First-principles data

When $\mathrm{Ag_{Ti}}$ in Ti$_{4}$O$_{5}$ [I4/m, no. 87] (1 in 16) is calculated with r2SCAN+SOC, the density of states within about 0.4 eV of the Fermi level is 0.344 states/eV per atom.
We ran HISS on a (010) slab of Y$_{2}$Hf$_{2}$N$_{3}$ [C2/m, no. 12] (6.7 Å film) and found that its density of states within about 0.2 eV of the Fermi level is 0.338 states/eV per atom.
When In7AlP8 [Fmm2] is calculated with PBEsol, the shear modulus (Hill average) is 33.69 GPa, the Young's modulus (Hill average) is 86.96 GPa, the Poisson's ratio (Hill average) is 0.290 and the Vickers hardness (empirical estimate) is 5.088 GPa.
We ran r2SCAN+SOC on a (100) slab of PdZrSb$_{2}$ [P4/nmm, no. 129] (4.2 Å film) and found that its density of states within about 0.2 eV of the Fermi level is 0.205 states/eV per atom.
When a (101) slab of Pd$_{3}$CuGa$_{2}$ [P4/mmm, no. 123] (11.7 Å film) is calculated with r2SCAN, the density of states within about 0.2 eV of the Fermi level is 0.343 states/eV per atom.
We ran MACE-MPA-0+D3(BJ) (machine-learned potential) on Ba$_{2}$PbSc$_{4}$O$_{9}$ [R$\bar{3}$m, no. 166] (remark: doubtful: the cell and its end members may not have kept one structure) and found that its energy of mixing from Ba3Sc4O9 and Pb3Sc4O9 in the R-3m structure is 20.31 meV/atom.
When B substituting for O in Ti6O [C2/m] (1 in 4) is calculated with BLYP, the density of states within about 0.4 eV of the Fermi level is 1.002 states/eV per atom.
When $\mathrm{Pd_{Rh}}$ in CrRh [P4/mmm, no. 123] (1 in 16) is calculated with LAK, the density of states within about 0.4 eV of the Fermi level is 0.922 states/eV per atom.
When $\mathrm{Ta_{Sc}}$ in ScZrCoZn [F$\bar{4}$3m, no. 216] (1 in 8) is calculated with r2SCAN (remark: doubtful: the cells may be in different spin or electronic states, so their differences needn't come from the stated change), the mean distance from the doped site to its 8 nearest neighbours is 2.745 Å.
We ran HISS on a (101) slab of Lu$_{2}$MoO$_{6}$ [I$\bar{4}$2m, no. 121] (3.9 Å film) and found that its electron affinity is 2.56 eV.
We ran r2SCAN on $\mathrm{Sn_{Sb}}$ in BiSbTe [Pnma, no. 62] (1 in 8) and found that its substitution energy is 0.53 eV.
We ran WC on Ca$_{2}$BiAs [P4/mmm, no. 123] (remark: doubtful) and found that its density of states within about 0.2 eV of the Fermi level is 0.395 states/eV per atom and its mean Fermi velocity is 8.709 10⁵ m/s.